Simulation summary

glassy Fe66B22Nb12 by r²SCAN (remark: a learned potential made the glass) → ρ 7.492 g/cm³, mean coordination number ⟨r⟩ 12.0, average distance between bonded atoms 2.516 Å, formation energy per atom (E_form) 0.00573 eV per atom
As5Se86Te9 glass by r2SCAN+rVV10 (remark: a learned potential made the glass) → ρ 4.374 g/cm³, Young's modulus of elasticity 12.6 GPa, mean coordination number ⟨r⟩ 2.09, average distance between bonded atoms 2.416 Å, formation energy per atom (E_form) 0.0846 eV per atom